compound  space group  system  theory  remark  result
α-Al2O3  R-3c  complex formed by a Ge dopant on an Al site and a F dopant on an O site, charge +1, spin 1/2, about C1 symmetry, nucleus: O with 3 Al at 1.85 to 1.98 Å and 1 Ge at 2.13 Å, 2.13 Å from the atom with the most spin  HSE06  this charge is never the stable one  principal component of A(¹⁷O) with the smallest absolute value -56.5 MHz; intermediate-magnitude principal value of the ¹⁷O hyperfine tensor -56.6 MHz; ¹⁷O A-tensor eigenvalue of largest magnitude -100 MHz; core spin-polarisation contribution to A_iso(¹⁷O) 11.1 MHz
ferroelectric orthorhombic HfO2  -  complex formed by a F dopant on an O site and a C dopant on an O site, charge 0, spin 1/2, on the O site with 3 Hf at a mean 2.10 Å and the O site with 4 Hf at a mean 2.18 Å, about C1 symmetry, nucleus: Hf with 6 O at 2.04 to 2.29 Å and 1 C at 2.23 Å, 2.23 Å from the atom with the most spin  DD-PBE0 on HSE06 geometries  this charge is never the stable one; the electron may be partly the host's own; the isotropic part lacks core polarization  isotropic hyperfine coupling constant of ¹⁷⁷Hf 49.8 MHz; ¹⁷⁷Hf anisotropic hyperfine parameter b (A∥ = a + 2b) 6.64 MHz
(111) facet of Y2O3 in the bixbyite structure, hydroxylated to 3.1 bridging OH per nm²  -  C atom (in C2H6Al; bonded to 3 H and Al; C-Al 1.97 Å) of the adsorbed product of the step O-H* + AlMe3 → O-AlMe2* + CH4, coverage 0.52 per nm²  HSE06 ΔSCF on r²SCAN+rVV10 geometries  not checked against measurements; the product may have lower forms  C 1s CLS (reference: C bonded to 3 H and Al in TMAl gas) -2.49 eV
In-Ga-Zn oxide (amorphous, 1:3:6 metal atomic ratio)  -  H atom (neighbours Zn at 1.69 Å (which has 4 O), Ga at 1.74 Å (4 O); nearest O at 2.45 and 2.46 Å) at interstitial H (charge -1; as H on metal; nearest metals Zn at 1.7 Å, Ga at 1.7 Å, Zn at 2.5 Å, Zn at 2.9 Å and Zn at 3.1 Å)  r2SCAN  such values missed their lab check, which had only other elements; a learned potential made the glass; usually not the lowest form at this charge; the sign means little, as η is near 1  ²H quadrupolar coupling constant (C_Q) -0.043 MHz; ηQ 0.94
post-reaction complex of the gas-phase protolysis Pt(CH2CHCH2)2 + CH3SH → Pt(CH2CHCH2)(CH3S) + CH3CHCH2  -  singlet  PW6B95-D3(BJ)//ωB97X-D3(BJ)  not checked against measurements  enthalpy change from the free reactants at 298 K -90.1 kJ/mol
Ge(111) with a full monolayer of H in on-top sites  -  band of the antisymmetric C-H stretch of CH3 bonded to N (the lower in wavenumber of 2 such; 9 modes per cell) at the reacting site after the step Ge-H* + Hf(NMe2)4 → Ge-Hf(NMe2)3* + HNMe2, 1.2 nm² cell  PBEsol  the product may have lower forms  ⟨d⟩ of the stretching bonds 1.111 Å
wurtzite Al0.75Sc0.25N with 4.17% Zn and 4.17% Zr on the cation sublattice  -  stress-free, one quasi-random Al32Sc12Zr2Zn2N48 cell, lowest unconstrained path found for polarization reversal in 48 formula units  PBEsol  not checked against measurements  ferroelectric switching barrier 63.7 meV per formula unit
ZnO:H (P6₃mc) with [H] = 5.9×10²⁰ cm⁻³ (1.39% of O sites)  -  periodic array of neutral dopants, at the undoped r2SCAN lattice, no spin-orbit coupling  TASK on r²SCAN geometries  not checked against measurements  electron Fermi energy (EF − Ec) with the donors replaced by host atoms and their electrons compensated by jellium 0.793 eV